| compound | space group | functional | energy of mixing from Ca3As2P and Sr3As2P in the P-62m structure [meV/atom] |
|---|---|---|---|
| Ca₂SrAs₂P | #38 | hybrid DFT (HSE06) | 10.08 |